Calculated properties

monoclinic Br1 Ce1 H2 S2 [P21/m] by r2SCAN -> net magnetic moment μ 0.00 μ_B/atom
cubic Ce1 F8 K3 [Pm-3m] by r2SCAN -> net magnetic moment μ 0.08 μ_B/atom
orthorhombic Mn2 Sn1 Te4 [Pnma] by r2SCAN+rVV10 -> net magnetic moment μ 0.00 μ_B/atom
monoclinic Na2 Pu1 Te3 [C2/m] by r2SCAN+rVV10 -> net magnetic moment μ 0.00 μ_B/atom
Y3ScZn2 [Pmc21] by r2SCAN -> net magnetic moment μ 0.00 μ_B/atom
monoclinic Mn1 Se4 Ta1 [P2/m] by r2SCAN+rVV10 -> net magnetic moment μ 0.65 μ_B/atom
rhombohedral lanthanum ferrite by r2SCAN+U -> net magnetic moment μ 0.00 μ_B/atom; vs measured: LaFeO3 (orthorhombic perovskite, Pnma): saturation moment per atom 0.0088 μB (single crystal, in a saturating field, weak ferromagnetic moment of canted antiferromagnet)
monoclinic Cl6 Cu1 Sc1 Tl1 [C2] by r2SCAN+U+rVV10 -> net magnetic moment μ 0.00 μ_B/atom